vdW-DF-cx gives the (100) face of orthorhombic Co₄Ni₃ in No. 71 (6.1 Å thick film) a work function Φ of 4.1 eV. PET-MAD-S 1.6 (machine-learned potential) predicts that a tellurium atom occupying a sulfur lattice site (TeS) in rhombohedral GaS in No. 166 (site fraction 1/26) (remark: doubtful: it includes the strain energy of another functional's geometry) has a substitution energy of 1.0 eV. PBEsol predicts that the (112̄0) face of hexagonal BaPd₂Ga in No. 194 (8.8 Å thick film) has a density of electronic states g(E) within roughly 0.2 eV on either side of the Fermi level of 0.499 states/eV per atom. SOGGA predicts that a neutral Mn vacancy in MnAu7 in I4/mmm (32-atom cell) has a density of electronic states g(E) within roughly 0.4 eV on either side of the Fermi level of 0.374 states/eV per atom, a DOS spin polarization near E_F of -8.00 %, a total spin moment per cell of 4.588 Bohr magnetons and a largest local spin magnetic moment μ_spin of 4.107 Bohr magnetons. r²SCAN predicts that a neutral titanium-site vacancy (VTi) (next to 6 C) in cubic Ti₄C₃N in No. 221 (32-atom simulation cell) has a mean outward NN displacement Δr around the defect of 0.049 angstrom and a maximum host-atom displacement of 0.049 angstrom. r²SCAN gives the (110) face of cubic MgTiIrGa in No. 216 (19.7 Å thick film) a nearest-neighbor distance averaged over all atoms of 2.632 angstrom, a slab thickness between the outermost nuclei of 19.28 angstrom and a closest atom–atom distance of 2.511 angstrom. PET-OMat-S (machine-learned potential) predicts that an aluminum atom occupying a germanium lattice site (AlGe) in monoclinic W₂GeSi₃ in No. 11 (site fraction 1/4) has a substitution energy of -0.6 eV. PBEsol predicts that a chlorine atom occupying an oxygen lattice site (ClO) (4-fold site) in orthorhombic BaNb₄O₆ in No. 65 (site fraction 1/18) has a substitution energy of 5.6 eV. PET-OMAD-S (machine-learned potential) gives orthorhombic W₄RuIr₃ in No. 42 a volume per atom of 15 Å³/atom. BEEF-vdW gives orthorhombic Au₄InPbSb₂ in No. 69 a density of electronic states g(E) within roughly 0.4 eV on either side of the Fermi level of 0.438 states/eV per atom. PBEsol predicts that monoclinic LaAuS₂ in No. 12 has an incompressibility of 40 GPa. r²SCAN gives a gold atom occupying a copper lattice site (AuCu) (next to 3 Cu and 9 Pt) in trigonal Pt₂Cu in No. 156 (site fraction 1/12) a density of electronic states g(E) within roughly 0.4 eV on either side of the Fermi level of 0.778 states/eV per atom. r²SCAN predicts that Sn substituting for Ga in GaAl2AsSb2 in I-4m2 (1 in 5) has a lattice parameter a of 4.274 angstrom, a c-axis length of 18.05 angstrom, a mean distance between the dopant and its 4 nearest neighbours of 2.827 angstrom and a volume change per atom of 1.978 %. HSE06 predicts that Hg8MgCdSe8Te2 in C2 (remark: doubtful: it includes the strain energy of another functional's geometry) has a ΔE_mix vs. Imm2 Hg₄CdSe₄Te and Imm2 Hg₄MgSe₄Te of 0.021 meV per atom. BLYP+D3 gives a hydrogen atom occupying an oxygen lattice site (HO) in B3 ZnO (site fraction 1/16) (remark: doubtful) a substitution energy of 4.7 eV. PBE0 predicts that Pb3P2Se6 in P-3 has a calculated bandgap of 1.9 eV. PET-OMat-S (machine-learned potential) predicts that the (100) face of tetragonal Ir₄Pt₅ in No. 139 (8.2 Å thick film) has a surface energy of 2.1 J/m². r2SCAN+SOC predicts that the (112̄0) face of rhombohedral Sr₂AsCl in No. 166 (8.9 Å thick film) has a calculated E_g^dir of 1.368 eV. HSE06 predicts that Cr3CAs in Cmcm (remark: not the ground state) has a total magnetic moment per atom of 1.5 μB per atom. r²SCAN gives Co13Pt3 in P-6m2 a density of electronic states g(E) within roughly 0.4 eV on either side of the Fermi level of 0.822 states/eV per atom, a DOS spin polarization near E_F of -69.03 % and a largest local spin magnetic moment μ_spin of 2.060 Bohr magnetons. r²SCAN predicts that orthorhombic ThCrS₃ in No. 62 (remark: not the ground state) has a total magnetic moment per atom of 0.8 μB per atom. PBEsol gives the (100) surface of Ta3Pd in Cmmm (6.9 Å film) a surface energy of 2.9 J/m². HSE06 predicts that a nitrogen atom occupying an oxygen lattice site (NO) (4-fold site) in monoclinic La₂Ni₂O₅ in No. 15 (site fraction 1/20) has a calculated largest energy gap near the Fermi level of 0.875 eV, a calculated ε(lowest unoccupied) − ε(highest occupied) of 0.875 eV, a total spin moment per cell of 7 Bohr magnetons and a largest local spin magnetic moment μ_spin of 1.694 Bohr magnetons. optB86b-vdW gives monoclinic K₂AgAuS₂ in No. 12 a hole effective mass (harmonic mean over directions) of 0.992 m0. PBEsol predicts that monoclinic Sr₂Ag₂In in No. 15 has a closest atom–atom distance of 2.813 angstrom. PBEsol predicts that the (010) face of orthorhombic CsOsNO₃ in No. 62 (3.6 Å thick film) has a surface energy of 0.1 J/m². LDA gives the (010) face of monoclinic CuNi₃Sn₂Sb in No. 8 (9.9 Å thick film) (remark: doubtful: it includes the strain energy of another functional's geometry) a surface energy of 1.5 J/m². DSH gives a neutral Sb interstitial in Cs2SbSnH in P-1 (30-atom cell) (remark: doubtful) a calculated largest energy gap near the Fermi level of 0.780 eV. LDA predicts that cubic KSrRhH₆ in No. 216 (remark: doubtful: it includes the strain energy of another functional's geometry) has a heat of formation of -0.7 eV per atom. r²SCAN gives the (11-20) surface of FeCo2Ni2 in R3m (4.9 Å film) a surface energy of 2.4 J/m². MACE-MPA-0 (machine-learned potential) gives Zn substituting for Ga in Fe5Ga in C2/m (1 in 4) a substitution energy of 0.6 eV. PBEsol gives a neutral titanium-site vacancy (VTi) (next to 2 Ag, 7 Cu and 3 Ti) in orthorhombic Ti₃AgCu₄ in No. 25 (pure-element reservoirs, 32-atom supercell) a ΔE_f of 1.7 eV.